Relaxed structures from a DFT study of an N vacancy near the interface of SiO2 on the polar faces of Al0.25Ga0.75N

They can include metastable forms and reference structures, such as a clean host or a free molecule. Learned potentials proposed many of the starting structures, and made any amorphous part.

A periodic cell (Al20Ga59H6N74O73Si33, charge -4, net moment 1 μB), relaxed in r2SCAN:
265
Lattice="11.4786 0 0 -0.4415 11.4701 0 0.8757 -0.6175 24.9292" pbc="T T T"
N 8.59 7.129 0.401
N 2.119 8.858 0.365
N 4.557 10.985 0.535
N 9.346 4.154 0.669
N 6.169 4.932 0.702
N 3.263 5.699 0.725
N 0.147 6.46 0.7
N 1.817 0.412 0.843
N 7.156 1.895 0.837
N 0.98 3.398 0.841
N 10.69 9.595 0.829
N 7.735 10.311 0.778
N 10.316 1.139 0.926
N 4.077 2.684 0.954
Ga 6.856 8.374 1.053
Ga 7.96 5.459 1.203
Ga 1.914 7.059 1.247
Ga 10.254 7.731 1.207
Ga 4.098 9.041 1.213
Ga 6.725 0.039 1.287
Ga 3.719 0.801 1.276
Ga 11.099 4.719 1.308
Al 0.984 10.067 1.286
Ga 8.937 2.396 1.382
Ga 2.742 3.982 1.411
Al 4.97 6.329 1.415
Al 9.393 10.846 1.416
Al 0.537 1.66 1.453
Ga 5.854 3.198 1.458
N 7.956 5.458 3.205
N 1.902 7.027 3.249
N 10.199 7.73 3.185
N 7.042 8.506 3.176
N 1.015 9.993 3.192
N 6.689 0.106 3.253
N 3.653 0.871 3.255
N 0.554 1.654 3.309
N 8.897 2.42 3.323
N 2.728 4.006 3.345
N 11.098 4.703 3.258
N 4.918 6.194 3.335
N 3.998 9.281 3.34
N 9.356 10.807 3.284
N 5.841 3.218 3.378
Ga 0.092 6.498 3.845
Ga 8.396 7.26 3.806
Al 5.322 8.006 3.821
Ga 10.689 9.51 3.83
Ga 7.553 10.26 3.843
Ga 1.886 0.336 3.854
Ga 10.239 1.131 3.891
Ga 7.127 1.876 3.929
Ga 4.052 2.667 3.913
Ga 0.958 3.452 3.925
Ga 9.314 4.233 3.887
Al 6.243 4.982 3.908
Al 3.182 5.753 3.91
Al 2.304 8.775 3.892
Ga 4.493 11.035 3.91
N 1.856 0.347 5.793
N 10.226 1.125 5.821
N 9.366 4.226 5.839
N 6.249 4.963 5.809
N 3.14 5.755 5.815
N 0.106 6.456 5.825
N 8.431 7.25 5.786
N 5.331 8.024 5.764
N 2.302 8.733 5.808
N 10.675 9.518 5.772
N 7.525 10.318 5.822
N 7.105 1.847 5.873
N 4.034 2.658 5.856
N 0.919 3.46 5.856
N 4.515 11.031 5.879
Ga 0.526 1.633 6.421
Ga 8.893 2.412 6.419
Al 11.102 4.707 6.431
Al 1.843 6.988 6.422
Ga 10.208 7.74 6.407
Ga 7.088 8.511 6.447
Al 4.053 9.262 6.416
Ga 0.963 10.028 6.414
Ga 9.326 10.79 6.394
Al 6.675 0.094 6.456
Ga 3.62 0.851 6.466
Ga 5.807 3.186 6.49
Ga 2.711 3.958 6.46
Ga 7.999 5.473 6.485
Ga 4.93 6.249 6.479
N 6.663 0.11 8.345
N 0.543 1.596 8.346
N 8.887 2.402 8.338
N 11.101 4.675 8.318
N 1.853 6.962 8.319
N 10.185 7.753 8.35
N 4.09 9.226 8.331
N 0.96 10.079 8.346
N 9.331 10.783 8.326
N 3.574 0.882 8.403
N 2.747 3.908 8.402
N 7.951 5.438 8.443
N 7.058 8.478 8.416
N 5.768 3.217 8.45
N 4.98 6.232 8.479
Ga 10.217 1.113 8.921
Ga 11.524 6.477 8.921
Ga 2.288 8.786 8.931
Al 1.838 0.354 8.973
Ga 7.125 1.896 9
Al 4.026 2.636 9.008
Ga 0.956 3.39 9.005
Ga 9.334 4.171 9.006
Ga 3.195 5.688 9.046
Ga 10.674 9.534 8.999
Ga 7.552 10.287 8.958
Ga 4.454 11.037 9.035
Al 6.239 4.947 9.131
Ga 8.431 7.235 9.072
Al 5.344 8.002 9.106
N 1.767 0.369 10.815
N 10.19 1.135 10.832
N 11.569 6.504 10.841
N 2.272 8.733 10.85
N 7.191 1.896 10.929
N 4.008 2.642 10.853
N 0.924 3.324 10.944
N 9.364 4.107 10.93
N 10.644 9.546 10.939
N 7.569 10.299 10.877
N 3.131 5.729 11.045
N 8.456 7.221 11.014
N 4.433 10.977 10.991
N 6.259 4.931 11.099
N 5.316 8.033 11.066
Al 1.811 7.003 11.206
Ga 9.325 10.828 11.406
Ga 6.648 0.116 11.508
Al 0.469 1.541 11.463
Al 8.928 2.363 11.542
Ga 11.149 4.689 11.478
Ga 5.759 3.068 11.562
Ga 7.15 8.538 11.633
Al 3.918 9.249 11.647
Ga 3.526 0.854 11.678
Ga 2.694 3.852 11.663
Ga 8.108 5.409 11.685
Ga 10.244 7.766 11.68
Ga 0.963 10.088 11.67
Ga 4.92 6.226 11.801
O 11.653 1.086 13.116
O 5.465 2.214 13.158
H 2.697 3.829 13.194
O 11.417 5.142 13.222
H 10.428 7.842 13.198
O 6.887 -0.113 13.275
O 9.214 2.16 13.254
O 3.275 9.007 13.269
O 8.731 5.3 13.408
O 7.539 8.909 13.403
O 5.002 6.207 13.663
O 9.062 11.072 13.725
Si 10.257 1.123 13.911
Si 7.502 10.404 13.991
Si 10.142 5.251 14.181
Si 5.441 2.383 14.732
Si 3.285 9.158 14.865
O 6.519 3.579 15.026
Si 4.395 6.317 15.148
O 4.299 10.372 15.137
O 3.909 2.719 15.165
O 10.299 4.022 15.236
O 10.218 6.553 15.196
O 3.155 5.25 15.298
O 10.686 1.478 15.445
O 3.78 7.766 15.488
O 6.984 10.447 15.54
O 5.903 1.157 15.692
O 1.318 3.228 15.675
O 1.897 9.436 15.71
Si 2.856 3.742 15.814
Si 5.511 11.036 15.945
Si 11.221 2.937 15.965
O 8.012 5.487 16.113
Si 7.372 3.989 16.31
O 5.438 6.183 16.422
Si 9.149 6.639 16.383
O 8.736 8.218 16.589
O 10.981 9.67 16.698
O 8.418 2.868 16.825
Si 1.064 9.375 17.095
O 3.202 3.752 17.383
Si 9.545 9.371 17.408
O 5.207 10.642 17.483
O 10.89 2.999 17.573
O 6.328 4.065 17.563
O 8.651 10.698 17.73
O 9.743 6.213 17.832
Si 5.882 5.588 17.871
O 1.161 7.949 17.913
Si 9.367 2.889 18.148
O 1.604 10.537 18.126
Si 3.299 4.588 18.738
O 7.18 6.22 18.666
O 2.014 5.558 18.84
O 4.602 5.557 18.846
O 9.953 8.854 18.89
Si 5.573 -0.417 19.037
O 9.191 1.534 18.997
Si 8.723 5.75 19.011
Si 8.638 0.022 19.099
O 8.922 4.134 19.106
O 4.632 0.903 19.177
Si 1.572 7.062 19.227
O 7.07 0.048 19.393
Si 1.826 -0.403 19.656
O 3.432 3.421 19.826
O 2.207 1.147 19.897
O 2.831 7.794 19.924
O 4.627 9.741 19.878
O 11.315 10.872 20.028
Si 3.666 1.85 20.094
Si 10.136 9.795 20.206
O 11.832 6.809 20.279
O 9.184 6.475 20.363
O 8.822 10.705 20.374
Si 3.404 9.077 20.735
O 2.244 10.209 20.714
Si 10.481 7.1 21.111
O 10.421 8.702 21.328
O 4.344 1.914 21.54
O 5.732 -0.251 22.121
O 3.613 8.579 22.277
Si 5.246 1.175 22.644
O 10.352 6.432 22.598
O 6.275 8.627 22.756
O 5.341 4.266 23.144
O 2.869 5.15 23.243
O 7.609 6.278 23.205
O 1.356 7.441 23.183
O 10.207 1.932 23.327
O 8.798 4.071 23.315
O 11.573 4.222 23.342
O 6.436 1.991 23.365
O 8.944 8.353 23.422
O 1.528 0.965 23.501
Si 2.552 8.442 23.546
O 1.967 9.97 23.522
Ga 5.994 10.258 23.489
O 7.728 10.867 23.496
Si 9.128 6.762 23.64
O 10.323 10.415 23.554
Ga 7.008 3.8 23.701
Ga 1.165 5.669 23.679
O 4.095 0.716 23.758
Si 10.219 3.466 23.789
Si 6.536 7.432 23.775
Ga 11.266 0.626 23.893
Si 4.321 5.233 23.883
O 5.086 6.681 23.894
Si 2.68 0 24.028
Si 8.868 9.864 23.963
H 7.99 1.268 24.741
H 1.865 2.743 24.746
H 11.514 9.061 24.736
H 5.033 2.134 24.873

A periodic cell (Al20Ga59H6N74O73Si33, charge -3), relaxed in r2SCAN:
265
Lattice="11.4786 0 0 -0.4415 11.4701 0 0.8757 -0.6175 24.9292" pbc="T T T"
N 8.557 7.192 0.447
N 2.138 8.863 0.384
N 4.577 10.938 0.578
N 9.335 4.182 0.668
N 6.132 5.051 0.711
N 3.178 5.664 0.71
N 0.117 6.474 0.688
N 7.139 1.954 0.835
N 0.959 3.403 0.842
N 10.698 9.617 0.825
N 7.763 10.392 0.762
N 1.827 0.428 0.854
N 10.32 1.166 0.911
N 4.085 2.69 0.964
Ga 7.043 8.547 1.05
Ga 7.963 5.472 1.216
Ga 10.265 7.757 1.231
Ga 6.726 0.095 1.306
Ga 3.728 0.799 1.298
Ga 11.092 4.732 1.314
Ga 1.871 7.06 1.252
Ga 4.058 9.007 1.298
Al 0.993 10.084 1.295
Ga 8.938 2.417 1.38
Ga 2.714 3.955 1.427
Al 4.811 6.349 1.397
Al 9.425 10.887 1.42
Al 0.537 1.67 1.462
Ga 5.841 3.268 1.465
N 7.045 8.508 3.111
N 7.955 5.478 3.201
N 1.898 7.043 3.245
N 10.204 7.753 3.192
N 1.02 10.011 3.196
N 6.695 0.126 3.257
N 3.657 0.886 3.266
N 0.554 1.667 3.314
N 8.899 2.438 3.317
N 11.097 4.719 3.259
N 4.916 6.226 3.301
N 4 9.298 3.336
N 9.361 10.823 3.28
N 5.84 3.246 3.378
N 2.727 4.018 3.353
Ga 8.409 7.272 3.816
Al 5.325 8.024 3.827
Ga 10.698 9.532 3.848
Ga 7.562 10.28 3.843
Ga 1.886 0.352 3.873
Ga 10.24 1.151 3.906
Ga 7.132 1.903 3.934
Ga 4.053 2.682 3.929
Ga 0.953 3.464 3.94
Ga 9.315 4.247 3.895
Al 6.241 5.009 3.906
Al 3.177 5.771 3.915
Ga 0.091 6.51 3.862
Al 2.297 8.791 3.906
Ga 4.497 11.058 3.925
N 1.86 0.364 5.807
N 10.229 1.143 5.826
N 9.365 4.245 5.839
N 6.249 4.99 5.8
N 3.147 5.777 5.808
N 0.108 6.473 5.824
N 8.433 7.272 5.779
N 5.34 8.043 5.753
N 2.308 8.754 5.81
N 10.684 9.538 5.779
N 7.529 10.328 5.807
N 7.11 1.866 5.87
N 4.037 2.674 5.868
N 0.918 3.475 5.864
N 4.519 11.047 5.885
Ga 0.528 1.647 6.444
Ga 8.898 2.431 6.433
Al 11.103 4.726 6.443
Al 1.846 7.007 6.431
Ga 10.213 7.761 6.421
Al 4.057 9.275 6.427
Ga 0.968 10.045 6.447
Ga 9.334 10.806 6.408
Al 6.685 0.111 6.457
Ga 3.619 0.867 6.487
Ga 5.818 3.21 6.488
Ga 2.709 3.983 6.464
Ga 8 5.494 6.492
Ga 4.932 6.268 6.493
Ga 7.094 8.528 6.462
N 6.676 0.129 8.344
N 8.889 2.42 8.346
N 11.102 4.694 8.32
N 1.855 6.979 8.311
N 10.19 7.769 8.35
N 4.101 9.239 8.33
N 9.336 10.801 8.328
N 3.581 0.899 8.436
N 0.545 1.608 8.366
N 5.782 3.243 8.441
N 2.746 3.938 8.398
N 7.953 5.457 8.441
N 7.064 8.496 8.416
N 0.965 10.098 8.371
N 4.981 6.249 8.483
Ga 10.215 1.126 8.942
Ga 0.054 6.499 8.934
Al 1.822 0.36 9.021
Ga 7.13 1.918 9.012
Al 4.04 2.688 8.969
Ga 0.955 3.412 9.013
Ga 9.338 4.192 9.016
Ga 2.288 8.798 8.979
Ga 10.678 9.548 9.047
Ga 7.568 10.302 8.973
Ga 4.484 11.03 9.005
Al 6.247 4.969 9.143
Ga 3.187 5.721 9.063
Ga 8.441 7.254 9.082
Al 5.352 8.015 9.119
N 10.2 1.151 10.849
N 4.034 2.696 10.825
N 11.575 6.527 10.847
N 1.812 0.454 10.878
N 7.191 1.918 10.942
N 0.923 3.366 10.942
N 9.366 4.125 10.933
N 2.331 8.704 10.853
N 10.607 9.554 10.948
N 7.556 10.326 10.883
N 8.449 7.226 11.013
N 4.439 11.001 11.004
N 6.259 4.941 11.112
N 3.133 5.728 11.062
N 5.34 8.048 11.067
Al 1.817 7.026 11.241
Ga 3.577 0.903 11.271
Ga 9.328 10.836 11.433
Ga 6.67 0.139 11.528
Al 0.472 1.591 11.484
Ga 11.147 4.725 11.484
Al 8.936 2.384 11.553
Ga 5.777 3.09 11.598
Ga 7.163 8.552 11.638
Al 3.917 9.232 11.65
Ga 2.679 3.887 11.668
Ga 8.113 5.428 11.697
Ga 10.241 7.795 11.685
Ga 4.921 6.247 11.814
Ga 0.903 10.061 12.128
O 11.645 1.21 13.146
O 5.356 2.159 13.143
H 2.722 3.739 13.191
O 11.426 5.148 13.231
H 10.371 7.795 13.206
O 6.882 -0.099 13.293
O 9.171 2.174 13.269
O 3.369 8.985 13.29
O 8.735 5.298 13.415
O 7.552 8.928 13.403
O 5.002 6.196 13.671
O 9.066 11.098 13.708
Si 10.24 1.161 13.923
Si 7.51 10.418 13.997
Si 10.148 5.253 14.187
Si 5.416 2.353 14.728
Si 3.299 9.14 14.883
O 6.511 3.545 14.989
O 3.891 2.69 15.181
O 10.297 4.015 15.232
Si 4.392 6.302 15.157
O 10.217 6.543 15.214
O 4.293 10.37 15.169
O 3.158 5.226 15.297
O 10.655 1.474 15.468
O 3.777 7.746 15.514
O 6.994 10.45 15.547
O 5.897 1.146 15.698
O 1.308 3.214 15.682
O 1.907 9.416 15.727
Si 2.845 3.725 15.825
Si 11.211 2.931 15.973
Si 5.518 11.026 15.961
O 8.002 5.464 16.108
Si 7.359 3.963 16.285
O 5.438 6.164 16.426
Si 9.138 6.616 16.392
O 8.726 8.194 16.605
O 10.98 9.644 16.714
O 8.408 2.85 16.814
Si 1.066 9.354 17.103
O 3.187 3.734 17.394
Si 9.542 9.344 17.417
O 6.311 4.035 17.536
O 5.226 10.629 17.501
O 10.879 3.001 17.579
O 8.645 10.669 17.743
O 9.729 6.185 17.844
Si 5.877 5.557 17.869
O 1.163 7.93 17.931
Si 9.353 2.87 18.14
O 1.605 10.514 18.142
Si 3.293 4.567 18.747
O 7.17 6.182 18.68
O 2.009 5.537 18.864
O 4.601 5.527 18.851
O 9.949 8.828 18.904
O 9.189 1.512 18.989
Si 8.713 5.714 19.019
Si 5.58 -0.433 19.052
Si 8.636 0.004 19.104
O 8.902 4.1 19.115
O 4.632 0.882 19.198
Si 1.577 7.045 19.238
O 7.072 0.035 19.421
Si 1.827 -0.43 19.669
O 3.425 3.4 19.837
O 2.205 1.121 19.92
O 2.841 7.768 19.94
O 4.639 9.726 19.903
Si 3.661 1.83 20.101
O 11.32 10.841 20.052
Si 10.13 9.777 20.211
O 11.841 6.804 20.305
O 9.187 6.425 20.384
O 8.823 10.694 20.385
Si 3.409 9.056 20.741
O 2.248 10.183 20.731
Si 10.476 7.086 21.108
O 10.384 8.681 21.343
O 4.337 1.905 21.555
O 5.747 -0.245 22.15
O 3.628 8.555 22.291
O 10.363 6.448 22.626
Si 5.257 1.189 22.65
O 6.263 8.631 22.939
O 5.317 4.275 23.13
O 2.86 5.233 23.201
O 7.639 6.291 23.224
O 1.333 7.486 23.223
O 10.207 1.95 23.332
O 8.784 4.085 23.34
O 11.569 4.238 23.343
O 6.439 2.02 23.377
O 8.168 -0.558 23.494
O 1.559 0.988 23.502
O 8.937 8.386 23.461
O 1.999 9.988 23.535
Ga 5.992 10.302 23.541
O 10.341 10.452 23.512
Si 2.563 8.456 23.553
Ga 6.99 3.833 23.695
Ga 1.143 5.701 23.663
Si 9.151 6.796 23.654
O 4.127 0.722 23.788
Si 10.214 3.483 23.788
Ga 11.293 0.658 23.875
Si 4.291 5.226 23.879
Si 6.575 7.388 23.856
Si 8.888 9.926 23.932
Si 2.703 0.018 24.038
O 5.144 6.633 24.013
H 7.975 1.32 24.738
H 1.85 2.745 24.747
H 11.533 9.067 24.731
H 5.027 2.136 24.882

A periodic cell (Al20Ga59H6N74O73Si33, charge -3), relaxed in r2SCAN:
265
Lattice="11.4786 0 0 -0.4415 11.4701 0 0.8757 -0.6175 24.9292" pbc="T T T"
N 2.173 8.856 0.355
N 8.535 7.16 0.484
N 4.595 11.092 0.468
N 9.391 4.154 0.649
N 6.255 4.843 0.736
N 3.399 5.819 0.675
N 0.165 6.446 0.676
N 1.831 0.408 0.82
N 7.204 1.875 0.848
N 1.046 3.414 0.82
Ga 4.155 9.207 0.828
N 10.711 9.568 0.831
N 7.714 10.236 0.841
N 10.339 1.136 0.919
N 4.107 2.701 0.916
Ga 3.713 0.833 1.244
Ga 8.03 5.414 1.247
Ga 1.93 7.054 1.223
Ga 10.275 7.713 1.212
Ga 6.755 0.035 1.305
Ga 11.145 4.703 1.312
Al 1.007 10.067 1.266
Al 0.571 1.668 1.429
Ga 8.979 2.395 1.392
Ga 2.811 4.033 1.382
Al 5.176 6.233 1.408
Ga 7.026 8.282 1.422
Al 9.416 10.832 1.412
Ga 5.891 3.136 1.491
N 4.115 9.184 3.082
N 3.705 0.842 3.221
N 8.019 5.443 3.23
N 1.964 7.001 3.204
N 10.269 7.712 3.187
N 1.084 9.978 3.163
N 6.749 0.081 3.259
N 0.61 1.65 3.285
N 8.945 2.408 3.326
N 2.795 4.001 3.315
N 11.15 4.687 3.25
N 4.995 6.186 3.3
N 9.425 10.802 3.28
N 5.887 3.194 3.394
N 7.19 8.497 3.371
Ga 1.932 0.323 3.84
Ga 0.159 6.482 3.844
Al 5.418 7.982 3.83
Al 2.397 8.754 3.802
Ga 10.759 9.498 3.833
Ga 4.545 10.974 3.834
Ga 10.303 1.126 3.894
Ga 7.179 1.855 3.945
Ga 4.096 2.639 3.914
Ga 1.02 3.441 3.914
Ga 9.375 4.207 3.909
Al 6.306 4.959 3.925
Al 3.25 5.744 3.889
Ga 8.518 7.215 3.905
Ga 7.646 10.283 3.907
N 2.382 8.731 5.734
N 1.904 0.337 5.776
N 10.283 1.118 5.818
N 0.971 3.45 5.841
N 9.419 4.211 5.848
N 6.301 4.958 5.81
N 3.202 5.747 5.785
N 0.168 6.446 5.808
N 8.504 7.224 5.844
N 5.376 8.016 5.752
N 10.737 9.507 5.769
N 4.559 10.995 5.819
N 7.155 1.835 5.876
N 4.078 2.64 5.851
N 7.589 10.322 5.856
Ga 0.58 1.624 6.429
Ga 8.947 2.396 6.434
Ga 2.755 3.957 6.448
Al 11.159 4.7 6.435
Al 1.906 6.988 6.395
Ga 10.282 7.734 6.437
Al 4.103 9.245 6.418
Ga 1.03 10.013 6.41
Ga 9.398 10.784 6.418
Al 6.718 0.081 6.451
Ga 3.665 0.825 6.452
Ga 5.858 3.177 6.482
Ga 8.053 5.452 6.516
Ga 4.977 6.241 6.488
Ga 7.145 8.503 6.454
N 6.699 0.107 8.338
N 8.925 2.395 8.348
N 11.144 4.671 8.314
N 1.897 6.963 8.281
N 4.136 9.22 8.317
N 1.012 10.075 8.342
N 9.383 10.78 8.335
N 3.618 0.872 8.406
N 0.585 1.587 8.353
N 5.814 3.22 8.433
N 2.781 3.917 8.382
N 10.241 7.748 8.36
N 7.101 8.474 8.412
N 7.991 5.429 8.457
N 5.019 6.228 8.476
Ga 10.256 1.106 8.939
Al 4.071 2.662 8.949
Ga 0.102 6.475 8.93
Al 1.86 0.338 9.004
Ga 7.16 1.897 9.006
Ga 0.993 3.389 9.01
Ga 9.38 4.168 9.018
Ga 3.222 5.701 9.046
Ga 2.326 8.775 8.966
Ga 10.728 9.528 9.043
Ga 7.603 10.281 8.958
Ga 4.511 11.009 9
Al 6.278 4.945 9.14
Ga 8.48 7.235 9.077
Al 5.387 7.997 9.111
N 10.225 1.136 10.845
N 4.056 2.675 10.804
N 0.13 6.505 10.845
N 2.355 8.685 10.839
N 1.836 0.438 10.865
N 7.209 1.904 10.939
N 0.946 3.347 10.941
N 9.393 4.11 10.934
N 10.638 9.538 10.944
N 7.583 10.31 10.872
N 3.157 5.709 11.042
N 8.476 7.214 11.008
N 4.459 10.984 10.995
N 6.277 4.924 11.105
N 5.361 8.037 11.058
Al 1.848 7.008 11.235
Ga 3.601 0.887 11.267
Ga 9.353 10.819 11.416
Ga 6.694 0.119 11.51
Al 0.495 1.569 11.488
Al 8.957 2.369 11.546
Ga 11.172 4.708 11.491
Ga 5.791 3.074 11.593
Ga 7.186 8.538 11.633
Al 3.933 9.219 11.648
Ga 2.707 3.868 11.653
Ga 8.13 5.414 11.683
Ga 10.27 7.777 11.677
Ga 4.94 6.235 11.794
Ga 0.921 10.044 12.123
O 11.651 1.182 13.149
O 5.311 2.179 13.145
H 2.751 3.723 13.176
O 11.412 5.148 13.24
H 10.398 7.785 13.199
O 6.883 -0.096 13.278
O 9.183 2.164 13.26
O 3.348 8.994 13.283
O 8.717 5.304 13.409
O 7.548 8.927 13.4
O 4.98 6.221 13.647
O 9.061 11.089 13.727
Si 10.242 1.147 13.924
Si 7.5 10.417 13.995
Si 10.126 5.263 14.186
Si 5.382 2.384 14.729
Si 3.256 9.161 14.878
O 6.481 3.574 14.974
Si 4.354 6.325 15.123
O 4.243 10.402 15.144
O 3.873 2.724 15.23
O 10.255 4.025 15.231
O 3.118 5.249 15.247
O 10.187 6.555 15.215
O 10.64 1.482 15.469
O 3.737 7.764 15.498
O 6.949 10.447 15.534
O 5.883 1.167 15.672
O 1.27 3.23 15.653
Si 2.796 3.766 15.815
O 1.874 9.428 15.752
Si 5.479 11.047 15.932
Si 11.177 2.947 15.968
O 7.964 5.491 16.102
Si 7.312 3.995 16.279
O 5.399 6.183 16.387
Si 9.101 6.642 16.386
O 8.688 8.22 16.596
O 10.93 9.672 16.707
O 8.359 2.882 16.813
Si 1.008 9.379 17.117
O 3.06 3.841 17.397
Si 9.493 9.375 17.414
O 6.246 4.065 17.519
O 5.164 10.676 17.471
O 10.839 3.031 17.573
O 8.595 10.702 17.728
Si 5.81 5.59 17.839
O 9.677 6.22 17.847
O 1.072 7.964 17.97
Si 9.311 2.907 18.133
O 1.523 10.555 18.152
O 7.101 6.214 18.646
Si 3.213 4.65 18.758
O 4.526 5.608 18.811
O 9.896 8.872 18.908
Si 5.514 -0.369 19.015
O 9.153 1.548 18.979
O 1.932 5.606 18.971
Si 8.639 5.749 19.003
Si 8.578 0.047 19.08
O 8.848 4.136 19.105
O 4.56 0.941 19.177
Si 1.445 7.106 19.314
O 7.01 0.101 19.371
Si 1.743 -0.341 19.661
O 3.403 3.47 19.828
O 4.557 9.779 19.836
O 2.113 1.223 19.856
O 2.68 7.88 20.016
Si 3.588 1.892 20.078
O 11.255 10.87 20.091
Si 10.049 9.811 20.224
O 9.046 6.474 20.377
O 11.688 6.849 20.361
O 8.745 10.738 20.371
Si 3.33 9.183 20.722
O 2.216 10.355 20.742
Si 10.305 7.115 21.166
O 10.243 8.722 21.377
O 4.248 1.939 21.546
O 5.772 -0.18 22.008
O 3.59 8.771 22.276
Si 5.191 1.183 22.595
O 10.086 6.468 22.662
O 6.196 8.687 22.721
O 1.495 7.295 23.126
O 5.369 4.233 23.172
O 11.471 4.265 23.237
O 10.146 1.939 23.339
O 8.745 4.149 23.343
O 4.594 6.639 23.314
O 6.384 1.953 23.38
O 2.757 4.685 23.39
Ga 6.018 10.365 23.395
O 1.49 0.918 23.475
Si 2.57 8.411 23.516
O 8.72 8.356 23.477
O 8.188 -0.56 23.554
O 7.258 6.394 23.642
O 1.839 9.885 23.595
O 4.074 0.608 23.696
Ga 6.996 3.727 23.746
Ga 1.177 5.566 23.666
Si 8.891 6.787 23.746
Si 5.948 7.469 23.701
O 10.294 10.367 23.654
Si 10.176 3.486 23.765
Si 4.227 5.125 23.799
Ga 11.222 0.618 23.881
Si 2.637 -0.057 23.997
Si 8.823 9.84 24.024
H 1.943 2.787 24.724
H 11.528 9.05 24.741
H 8.038 1.237 24.753
H 5.112 2.132 24.836
